Task: estimate the SevenNet-0 (machine-learned potential) result for Rb2LiHgF6 [Fm-3m].
Answer: shear modulus (Hill average) 11.97 GPa, Young's modulus (Hill average) 32.07 GPa, elastic constant C11 42.99 GPa, elastic constant C12 28.58 GPa, elastic constant C44 16.82 GPa and Poisson's ratio (Hill average) 0.340

Task: estimate the MACE-MPA-0 (machine-learned potential) result for MgCdSe2 [I-42d, No. 122].
Answer: shear modulus (Hill average) 15.34 GPa, Young's modulus (Hill average) 41.03 GPa, elastic constant C11 53.57 GPa, elastic constant C12 36.00 GPa, elastic constant C13 36.49 GPa and elastic constant C33 54.10 GPa

Q: What does PET-MAD-S 1.6 (machine-learned potential) give for Sb6TeSe3 [Pm]?
A: The shear modulus (Hill average) is 17.01 GPa, the Young's modulus (Hill average) is 45.16 GPa, the highest zone-centre vibration of the computed cell is 168.9 cm⁻¹, the Poisson's ratio (Hill average) is 0.327, the longitudinal speed of sound in a polycrystal is 3.257 km/s and the transverse speed of sound in a polycrystal is 1.650 km/s.

Q: What does PET-MAD-S 1.6 (machine-learned potential) give for Hf2Zr6SiCN4 [C2]?
A: The shear modulus (Hill average) is 114.0 GPa, the Young's modulus (Hill average) is 280.4 GPa, the highest zone-centre vibration of the computed cell is 641.1 cm⁻¹, the energy of mixing from HfZr3CN2 and HfZr3SiN2 in the Imm2 structure is -4.195 meV/atom, the Poisson's ratio (Hill average) is 0.230 and the longitudinal speed of sound in a polycrystal is 6.441 km/s.

Q: What does PET-OMat-S (machine-learned potential) give for Fe4Co3 [I4/mmm, No. 139]?
A: The shear modulus (Hill average) is 84.87 GPa, the Young's modulus (Hill average) is 219.6 GPa, the elastic constant C11 is 246.4 GPa, the elastic constant C12 is 146.1 GPa, the elastic constant C13 is 142.7 GPa and the elastic constant C33 is 241.7 GPa.

Q: What does PET-OMAD-S (machine-learned potential) give for BaMg6Au4 [P-6m2, No. 187]?
A: The shear modulus (Hill average) is 23.77 GPa, the Young's modulus (Hill average) is 62.93 GPa, the elastic constant C11 is 87.41 GPa, the elastic constant C12 is 44.38 GPa, the elastic constant C13 is 47.50 GPa and the elastic constant C33 is 82.93 GPa.

Q: What does SevenNet-0 (machine-learned potential) give for PtSnS [Pca21, No. 29]?
A: The shear modulus (Hill average) is 27.69 GPa, the Young's modulus (Hill average) is 77.15 GPa, the Poisson's ratio (Hill average) is 0.393, the longitudinal speed of sound in a polycrystal is 4.038 km/s, the transverse speed of sound in a polycrystal is 1.693 km/s and the elastic Debye temperature is 210.7 K.

Q: What does PET-MAD-S 1.6 (machine-learned potential) give for CsRbMg4Hg4As6 [Fmmm, No. 69]?
A: The shear modulus (Hill average) is 17.22 GPa, the Young's modulus (Hill average) is 43.10 GPa, the highest zone-centre vibration of the computed cell is 264.9 cm⁻¹, the energy of mixing from CsMg2Hg2As3 and RbMg2Hg2As3 in the Pmmm structure is 0.873 meV/atom, the Poisson's ratio (Hill average) is 0.252 and the longitudinal speed of sound in a polycrystal is 2.931 km/s.